Computed values

[r2SCAN+rVV10] Co5Pt3Ni6 [P3m1], aluminum at the nickel position (site 5 of 6), 16.7% Al-doped: density of states within about 0.4 eV of the Fermi level = 0.937 states/eV per atom, spin polarisation near the Fermi level = -65.43 %, net spin moment of the cell = 13.4 μB, largest spin moment on one atom = 2.082 μB
[r²SCAN] Co4Pt5 [I4/mmm]: density of states within about 0.4 eV of the Fermi level = 0.759 states/eV per atom, spin polarisation near the Fermi level = -54.81 %, largest spin moment on one atom = 2.164 μB
[TM] Ti3VMn4 [P4/mmm] (remark: doubtful: the average over energy may be far from the value at the Fermi level itself, and can even change the other way): density of states within about 0.4 eV of the Fermi level = 1.065 states/eV per atom
[r²SCAN] Ca5Ga2Al [Fmmm], neutral He interstitial, 32-atom cell: density of states within about 0.4 eV of the Fermi level = 0.697 states/eV per atom
[r²SCAN] A15 V3Au, bismuth at the vanadium position, substitution level 1/24: density of states within about 0.4 eV of the Fermi level = 1.230 states/eV per atom
[HSE03] HfFeCo4 [F-43m], Al substituting for Co, 1 in 16: density of states within about 0.4 eV of the Fermi level = 0.468 states/eV per atom, spin polarisation near the Fermi level = -26.60 %, net spin moment of the cell = 34.94 μB, largest spin moment on one atom = 3.316 μB
[HISS] SrPtAs [I41md]: density of states within about 0.4 eV of the Fermi level = 0.315 states/eV per atom
[rVV10] ikunolite (Bi4S3), tellurium at the sulfur position (6-fold site), substitution level 1/12: density of states within about 0.4 eV of the Fermi level = 0.226 states/eV per atom